Computed values

NiMn₂Ta₃ (space group #65) | SCAN+rVV10 | density of states within about 0.2 eV of the Fermi level: 0.804 states/eV per atom
Pb₂Au₂LaCa (space group #164) | vdW-DF3-opt1 | density of states within about 0.2 eV of the Fermi level: 0.394 states/eV per atom
CoSmSi (space group #129) | mBEEF | density of states within about 0.2 eV of the Fermi level: 1.763 states/eV per atom | spin polarisation near the Fermi level: 73.01 % | largest spin moment on one atom: 5.621 μB
NbSrAsO₂ (space group #123) | r2SCAN | density of states within about 0.2 eV of the Fermi level: 0.077 states/eV per atom
AlPt₂Pd₄La₂ (space group #12), +3.6% strain applied along the [001] axis | WC | density of states within about 0.2 eV of the Fermi level: 0.379 states/eV per atom
Pt₂Cr (space group #71) | AM05 (remark: not the ground state; doubtful) | density of states within about 0.2 eV of the Fermi level: 0.865 states/eV per atom | mean Fermi velocity: 3.640 10⁵ m/s
Co₅Zr (space group #216), -2.4% strain applied along the [111] axis | PBEsol | density of states within about 0.2 eV of the Fermi level: 1.291 states/eV per atom | spin polarisation near the Fermi level: -70.44 % | largest spin moment on one atom: 1.651 μB | magnetocrystalline anisotropy (positive for an easy axis): -0.044 meV/atom | magnetocrystalline anisotropy per volume (positive for an easy axis): -0.588 MJ/m³ | orbital moment of the most magnetic element: 0.071 μB
CoRu (space group #51), at the lattice parameters of RuIr | LAK | density of states within about 0.2 eV of the Fermi level: 1.096 states/eV per atom | mean Fermi velocity: 2.845 10⁵ m/s | spin polarisation near the Fermi level: -22.39 % | largest spin moment on one atom: 2.203 μB
Ni₂RhIr₇ (space group #156), under uniaxial strain of +3% in the [0001] direction, other dimensions fixed | HSE06 (remark: doubtful: the average over energy may be far from the value at the Fermi level itself, and can even change the other way) | density of states within about 0.2 eV of the Fermi level: 0.923 states/eV per atom
Pt₃TcO₆ (space group #65), biaxially strained by -1.5% in the (010) plane | PBEsol | density of states within about 0.2 eV of the Fermi level: 0.490 states/eV per atom | energy relative to the unstrained cell: 5.314 meV/atom | mean in-plane stress, positive in tension: -4.918 GPa
B2 AlTi | WC | density of states within about 0.2 eV of the Fermi level: 1.163 states/eV per atom | mean Fermi velocity: 2.739 10⁵ m/s
Mo₃Ti₄ (space group #12), biaxially strained by +3% in the (100) plane | LDA (remark: doubtful: the average over energy may be far from the value at the Fermi level itself, and can even change the other way) | density of states within about 0.2 eV of the Fermi level: 1.375 states/eV per atom
Yb2Co3NiSi4 (space group C222) | LDA | density of states within about 0.2 eV of the Fermi level: 0.529 states/eV per atom
W2ZrS5Te (space group P3m1) | rVV10 | density of states within about 0.2 eV of the Fermi level: 0.248 states/eV per atom | shear modulus (Hill average): 26.45 GPa | Young's modulus (Hill average): 67.69 GPa | elastic constant C11: 160.2 GPa | elastic constant C12: 57.55 GPa | elastic constant C13: 13.93 GPa
Co3PtGe4 (space group C2/m), on the lattice of Co3NiGe4 | r2SCAN | density of states within about 0.2 eV of the Fermi level: 0.390 states/eV per atom | shear modulus (Hill average): 89.57 GPa | Young's modulus (Hill average): 235.4 GPa | Poisson's ratio (Hill average): 0.314 | longitudinal speed of sound in a polycrystal: 5.596 km/s | transverse speed of sound in a polycrystal: 2.913 km/s
AuV (space group #123), -1.5% strain applied along the [001] axis | AM05 | density of states within about 0.2 eV of the Fermi level: 1.366 states/eV per atom | mean Fermi velocity: 3.269 10⁵ m/s
Zr₃CdN (space group #63) | r²SCAN+D3(BJ)-ATM | density of states within about 0.2 eV of the Fermi level: 0.549 states/eV per atom
V6Ga2C (space group I4/mmm) | PBEsol (remark: doubtful: the cell's symmetry or starting geometry may have kept it from a lower structure) | density of states within about 0.2 eV of the Fermi level: 0.841 states/eV per atom
CrC2 (space group P6/mmm) | PBEsol+SOC (remark: not the ground state) | density of states within about 0.2 eV of the Fermi level: 0.653 states/eV per atom | largest spin moment on one atom: 1.996 μB | largest orbital moment on one atom, in size: 0.004 μB
Al₃CuNi₂Y₃ (space group #189) | PBEsol | density of states within about 0.2 eV of the Fermi level: 0.672 states/eV per atom
Pd₂Si (space group #194), at a pressure of 15 GPa | TPSS | density of states within about 0.2 eV of the Fermi level: 0.408 states/eV per atom
Bi₃Be₄Cs (space group #123) | LDA | density of states within about 0.2 eV of the Fermi level: 0.078 states/eV per atom
Al₃Co₂W₃ (space group #189), biaxially strained by +2.4% in the (11-20) plane | r2SCAN | density of states within about 0.2 eV of the Fermi level: 0.639 states/eV per atom | energy relative to the unstrained cell: 15.71 meV/atom | mean in-plane stress, positive in tension: 7.476 GPa
Fe (space group #225) | r²SCAN-L (remark: doubtful: the cell isn't fully relaxed) | density of states within about 0.2 eV of the Fermi level: 1.271 states/eV per atom | mean Fermi velocity: 2.783 10⁵ m/s | spin polarisation near the Fermi level: -35.41 % | largest spin moment on one atom: 2.468 μB [lab value: Fe (γ (fcc), Fm-3m): ordered moment 0.7 μB (for Fe, approximate, metastable γ-Fe at low temperature)]